DFT results

elementary step Al(CH$_{3}$CH(CH$_{2}$)CH$_{3}$)3(ads) → Al(CH$_{3}$CH(CH$_{2}$)CH$_{3}$)2(ads) + CH$_{3}$CH(CH$_{2}$)CH$_{3}$(ads) on Cl-precovered Al$_{3}$Sc(111) (mixed Al–Sc termination, 6.9 Cl nm⁻²), 2.03 nm² cell
functional: rev-vdW-DF2
remark: the layer rearranges into a higher form than its reference, and a lower one may exist
TS Al···C distance (bond cleavage): 2.31 Å
magnitude of the imaginary frequency at the transition state in the rigid-slab approximation: 385 cm⁻¹
Q$_{ads}$^TS (Bader, net): 0.19 e
E$_{ZPE}$(TS) − E$_{ZPE}$(IS): 0.01 eV

the reaction Al(CH3)(Cp)* → Al(Cp)* + CH3* on Al-terminated Ni2Al3(10-11)
functional: rev-vdW-DF2
remark: the barrier may be too low, as DFT didn't follow the whole path
TS Al···C distance (bond cleavage): 2.59 Å
magnitude of the imaginary frequency at the transition state in the rigid-slab approximation: 58 cm⁻¹
Q$_{ads}$^TS (Bader, net): -0.78 e
E$_{ZPE}$(TS) − E$_{ZPE}$(IS): 0.04 eV